Simulation summary

Ca2RuGa3 intermetallic (P6_3/mmc), (10-10)-oriented surface, 4.7 Å thick
functional: PBEsol
surface energy γ: 0.92 J/m²

ScNbO4 (C2/c), (110) surface, 9.0 Å film
functional: HSEsol
remark: doubtful: it includes the strain energy of another functional's geometry
surface energy γ: 1.04 J/m²

ZnTiO3 (zinc titanium oxide) (Cmc2_1), (1 1 0)-oriented surface, 11.8 Å thick
functional: MACE-MPA-0 (machine-learned potential)
surface energy γ: 0.79 J/m²

BaIrIn2 (Cmcm), (001) surface, 12.1 Å film
functional: r2SCAN+SOC
remark: doubtful: it includes the strain energy of another functional's geometry
surface energy γ: 0.80 J/m²

HfCu4Zn4 intermetallic (I4/mmm), (1 0 0)-oriented surface, 8.4 Å thick
functional: N12
remark: doubtful: it includes the strain energy of another functional's geometry
surface energy γ: 1.53 J/m²

VRuRhZn (F-43m), (110) surface, 6.3 Å film
functional: r2SCAN+SOC
surface energy γ: 2.48 J/m²

CuInS2 (copper indium sulfide) (Pnma), (1 0 0)-oriented surface, 19.2 Å thick
functional: PBEsol+D3
remark: doubtful: it includes the strain energy of another functional's geometry
surface energy γ: 0.76 J/m²

LuSeO3F (1 0 0) surface (P2_1/m), 8.5 Å thick
functional: TM
remark: doubtful: it includes the strain energy of another functional's geometry
surface energy γ: 0.54 J/m²

NiAu2Zn3 (P4/mmm), (101) surface, 8.6 Å film
functional: PET-OMat-S (machine-learned potential)
surface energy γ: 1.00 J/m²

La2Sc3 (R-3m), (11-20) surface, 3.4 Å film
functional: HSEsol
remark: doubtful: it includes the strain energy of another functional's geometry
surface energy γ: 1.12 J/m²

PtNi3Al4 intermetallic (I4/mmm), (1 0 0)-oriented surface, 6.2 Å thick
functional: PBEsol
surface energy γ: 1.64 J/m²

InGaSb2 (Pmc21), (110) surface, 7.7 Å film
functional: r²SCAN
surface energy γ: 0.41 J/m²